RPBE run on Mn at the (10-12)[1-210] symmetric tilt boundary in hexagonal close-packed Ru, segregant areal density 1.46 nm^-2 (remark: the same calculation in r2SCAN missed its lab check) finished: strongest-binding-site segregation energy, relative to the most stable site in bulk Ru (negative if bound) = -0.41 eV